DFT results

We ran PBEsol ΔSCF on r2SCAN+rVV10 geometries on a surface Ni atom (bonded to 6 Al and 4 Ni, and to C of the adsorbate; 0.1 Å below the adsorbate-free surface's top heavy atom; one of 2 alike) beside reacted ZnMe2 (split into CH3Zn (on Al and Ni) and CH3 (on Al and Ni)) on clean (110)-oriented NiAl surface (coverage = 1.08/nm2) (remark: its lab check passed, but had no case like this; other products may be lower) and found that its Ni 2p3/2 binding energy (referenced to the Fermi level, calibrated to one measured line) is 852.60 eV and its ΔE$_B$(Ni 2p3/2) relative to the substrate line is -0.27 eV.
We ran r2SCAN ΔSCF on r2SCAN+rVV10 geometries on a surface Ni atom (bonded to H and 4 Si; 0.1 Å above the adsorbate-free surface's top heavy atom) beside intact adsorbed SiH3Cl on bare, unpassivated NiSi(010) (space group No. 62, Pnma setting, b shortest) (coverage = 0.89/nm2) (remark: its lab check passed, but had no case like this; the thin slab distorts; the surface is metastable, as it has a lower form; partly dissociated, with a bond stretched by over 18%; its calibration, in a metal, may not carry over; at best metastable, as a reacted form is lower) and found that its Ni 2p3/2 binding energy (referenced to the Fermi level, calibrated to one measured line) is 852.92 eV.